First-principles data

At the r2SCAN meta-GGA level, an O atom (bonded to 1 Ga and 2 Zn; 2.78 Å from the defect) at an O vacancy (charge +2; the missing O was bonded to 1 Ga and 3 Zn; nearest metals Ga at 2.5 Å, Zn at 2.6 Å, Zn at 2.7 Å, Zn at 2.8 Å and Ga at 3.6 Å) in amorphous Ga-Zn-O with Ga:Zn = 1:1 (remark: such values missed their lab check; a learned potential made the glass; includes a lasting rearrangement of the glass; the sign means little, as η is near 1) shows a ¹⁷O quadrupole coupling C_Q (eQV_zz/h) of -5.12 MHz and an asymmetry ηQ of the quadrupole coupling tensor of 0.98.